According to r2SCAN with HSE06 band edges, Sn on Ca's site in CaF2 (Fm-3m) (with the pure elements as reservoirs) (remark: not checked against measurements) has a formation energy for E_F in the middle of the band gap of 6.08 eV and a favored charge state for the Fermi level at the gap center of 0.00 e.
At the HSE06 hybrid DFT level, Pt adatom on free-standing monolayer InSe (remark: such values missed their lab check) shows a (1+/0) charge transition level above the VBM of 0.13 eV, a (1+/0) charge transition level below the CBM of 2.14 eV, an ε(+1/0) − E_vac of -6.30 eV, a (0/1-) charge transition level above the VBM of 2.39 eV, a (0/1-) charge transition level below the CBM of -0.12 eV and an ε(0/-1) − E_vac of -4.05 eV.
According to PBEsol on HSE06 geometries, a carbon divacancy (v_C–v_C) in 4H-SiC (4H polytype, charge -1, spin 1/2, on the quasi-cubic site of C and the quasi-cubic site of C, about C1 symmetry, nucleus: Si with 3 C at 1.88 to 1.89 Å, with the most spin) has a net spin within the atom's Voronoi cell of 0.305 electrons.
At the r2SCAN-D4//PBE0-D3(BJ) level, the gas-phase reaction AlCl2(OiPr) → AlCl2(OH) + propene (remark: not checked against measurements) shows an enthalpy of activation at 298 K (one step) of 225.7 kJ mol⁻¹.
At the r2SCAN meta-GGA level, the (-212) twin boundary in monoclinic HfO2 (remark: not checked against measurements; may depend on the cell's size) shows an E_GB of 1.406 J m⁻² and an interfacial excess volume per unit area of 0.27 Å.
According to B2GP-PLYP-D3(BJ)//ωB97X-D3(BJ), gaseous IrO2(OH) (name: hydroxodioxoiridium) has a singlet-to-triplet electronic energy change of 1.01 eV.
According to LAK on r2SCAN geometries, an O atom (bonded to 1 In, 1 Ga and 2 Zn at 1.86 to 2.15 Å) in a-InGaZnO4 (cooling rate 3 K/ps) (defect-free, melt-quenched sample 3) (remark: such values missed their lab check; a learned potential made the glass) has a C_Q (e²qQ/h) of ¹⁷O of 2.70 MHz.
At the RPBE level, Cr diffusion along the Σ9 (221)[1-10] symmetric tilt grain boundary in fcc Au (remark: the same calculation in r2SCAN missed its lab check) shows an energy of substitutional Cr relative to the lowest-energy Cr configuration there of 0.00 eV, a relative energy of the substitutional Cr–vacancy pair on Au sites, referenced to the most stable Cr state there of 0.25 eV and a ΔE of the Cr interstitial or interstitialcy vs. the most stable Cr configuration there of 0.69 eV.
According to ωB97M-V/C-PCM//B3LYP-D4, the Si(NH2)2F-NHSiH3 + 2 HF reaction in water (Si–N cleavage, silicon nitride cluster model) (explicit solvation by 3 extra waters, 1 molar etchant in preassociated form, associative channel) (remark: this method missed its lab check; the change with temperature is unreliable; probably overstates the barrier, as another protonated group would leave first; ωB97M-V's Si-N barriers are far below those from measured etch rates) has a per-bond log10 TST rate (rate in s⁻¹) for 1 M preassociated etchant at T = 80 °C of 5.9.
According to ωB97M-V//r2SCAN+rVV10, the reaction [C4H7O2]* + Ru(tmm)(CO)3 → [C4H7O2]Ru(tmm)(CO)2* + CO (Ru(tmm)(CO)3 = tricarbonyl(trimethylenemethane)ruthenium) at a full inhibitor layer of butanoic acid (bound by nPrCOOH + OH* → C4H7O2* + H2O; 3.4 per nm²), less one molecule per cell, on amorphous SiO2 with 4.1 OH/nm² (surface cell area 1.45 nm²) (remark: not checked against measurements; an unconfirmed saddle; one patch of a glass that a learned potential made; the slab has a lower form) has a transition-state level, with the zero of energy at the separated reactants of 0.96 eV and an activation barrier from the adsorbed state of 1.62 eV.
At the r2SCAN meta-GGA level, Cl substituting for Si at the metastable form of the coincidence interface of C54 TiSi2(001) with N-terminated wurtzite AlN(000-1) (substituting for Si 0.8 Å from the interface plane, one solute atom per 0.79 nm², matched at 4:9 surface cells, rotated by 0.1°, AlN strained by 2.5% and 1.9%, with a the shortest axis and c the longest) (remark: not checked against measurements; an idealized interface, with no sites tried inside the AlN; the clean interface may be only metastable) shows a bulk-to-segregation-site energy difference for the solute, substitutional in bulk TiSi2 as reference (negative = exothermic segregation) of -1.26 eV.
According to ωB97X-D3(BJ), gaseous Ga(OH2)⁺ (singlet, cation of: aquagallium) has a Hirshfeld charge of the gallium atom of 0.73 e and a Hirshfeld charge on the aqua ligand of 0.27 e.
According to r2SCAN meta-GGA, interstitial H in a non-crystalline In-Ga-Zn mixed oxide (In:Ga:Zn = 1:3:2 by moles of metal) (q = +1, hydroxyl, r(O–Ga) = 1.84 Å, r(O–In) = 2.17 Å, r(H···O) = 1.62 Å for the next-nearest O) (remark: a learned potential made the glass; this method's wavenumbers just missed their lab check) has an O-H stretching frequency in the harmonic approximation of 3050 cm-1, an O-H bond length of 0.997 Å and a Bader charge of H of 0.64 e.
At the HSE06 on r2SCAN+rVV10 geometries level, the AbA CaC AcA CbC BcB polytype of 5-layer WS2 (registry given bottom first, anions in caps) (remark: not checked against measurements) shows a CBM at 0.53 of Γ→K vs. vacuum (top surface) of -3.863 eV, a CBM weight on layer 1 from the bottom of 8 %, a CBM weight on layer 2 from the bottom of 31 %, a CBM weight on layer 3 from the bottom of 37 %, a CBM weight on layer 4 from the bottom of 18 % and a CBM weight on layer 5 from the bottom of 6 %.
According to DFT (PBEsol), C atom adsorption on the (110) surface of Mo (Im-3m) (C adsorbed at the step of unreconstructed vicinal (5 4 -1), binding to 1 Mo at the edge, 1 on the terrace and 2 at the foot of the step, 11.5 Å wide terraces, one C every 8.1 Å along the [1-11] step direction) has a height relative to the unrelaxed step edge of -0.87 Å, an in-plane offset Δx from the unrelaxed step edge in the step-down direction of 2.11 Å and a d_min(C-Mo) of 2.09 Å.
At the r2SCAN+rVV10 level, 1L-GeS in the SnS-type phase (ε_zigzag = +2%, armchair axis fixed, relaxed from a polar configuration) (remark: not checked against measurements) shows a minimum bond length d(Ge–S) for Ge in 5-fold coordination of 2.40 Å and a largest Ge–S interatomic distance for Ge with 5 neighbours of 3.51 Å.
At the HSE06 on r2SCAN geometries level, an O atom (bonded to 3 In and 1 Zn; 3.05 Å from the defect) at interstitial H (charge -1; as a hydroxyl; nearest metals In at 2.4 Å, Zn at 2.5 Å, In at 2.5 Å, In at 2.8 Å and In at 2.9 Å) in a-InGaZnO (In:Ga:Zn = 4:1:1) (remark: such values missed their lab check; a learned potential made the glass; metals trap two of the electrons, and in HSE06 such forms are almost never as stable as charge +1; includes a lasting rearrangement of the glass) shows a C_Q (e²qQ/h) of ¹⁷O of 1.33 MHz.
At the r2SCAN+rVV10 level, a surface N atom (bonded to H, N and Si; donating an H bond to N; 1.6 Å below the adsorbate-free surface's top heavy atom) beside reacted F2 (split into 2 × F (on Si)) on amorphous Si3N4 with 4.3 NH2 and 4.3 NH per nm² (coverage 0.86 per nm²) (remark: one small patch, and a learned potential made the glass; the surface is metastable, as it has a lower form; other products may be lower) shows an internuclear distance of the nitrogen-hydrogen bond of 1.02 Å, a r(N-N) of 1.43 Å, an internuclear distance of the nitrogen-silicon bond of 1.68 Å and a donated H-bond length (H···N) of 1.98 Å.
According to rev-vdW-DF2, the reaction SiI* + H* → HI* + Si* on Si-terminated TaSi2(10-12) (remark: not checked against measurements) has an energy change of the surface reaction, each species adsorbed on its own of 1.37 eV.
At the rev-vdW-DF2//r2SCAN+rVV10 level, the reaction GeH4(g) + Cl* → GeH3* + HCl(g) (exchange with a surface group; the two bonds swap partners) at a surface Ge atom next to Ge on Si(001)-2x1:Cl (2.36 nm² supercell) (remark: not checked against measurements) shows an E_ads before reaction (negative = bound) of -0.13 eV, a reaction energy with both reactants and products at infinite separation of 0.05 eV and a reaction energy excluding product desorption (separated reactants to adsorbed products) of 0.22 eV.
At the r2SCAN+rVV10 level, substitutional Cl on the S sublattice next to an adjacent V_S in the same S sublayer of unsupported monolayer 2H-MoS2 shows a favoured charge state q for E_F in the middle of the gap of 0.00 e.
At the transition-state theory with Eckart tunneling on ωB97M-V//ωB97X-D3(BJ) level, the bimolecular oxidative-addition reaction between RhCl(PF3)(g) and CH4(g) producing RhH(CH3)Cl(PF3)(g) (remark: this method missed its lab check on rates; needs a change of spin, so may be far slower; may be far slower at low pressure) shows a log10 of the per-collision reaction probability for the singlet pathway at 100 °C in the high-pressure limit of -6.0, a log10 of the per-collision reaction probability for the singlet pathway at 200 °C in the high-pressure limit of -5.6, a log10 of the per-collision reaction probability for the singlet pathway at 300 °C in the high-pressure limit of -5.3 and a log10 of the per-collision reaction probability for the singlet pathway at 400 °C in the high-pressure limit of -5.0.
At the r2SCAN+rVV10//rev-vdW-DF2 level, the reaction CH3CHNCH3* → CH3CNCH3* + H* on Si-terminated MnP-type RhSi(011) (axes b < a < c) (remark: not checked against measurements) shows an energy change of the surface reaction, each species adsorbed on its own of -0.04 eV.
According to CCSD(T)//ωB97X-D3(BJ), the dissociative (e,2e) reaction of gas-phase GeI2 leading to neutral GeI and the I⁺ ion (remark: not checked against measurements) has a thermodynamic threshold (T = 0 K) of 12.85 eV.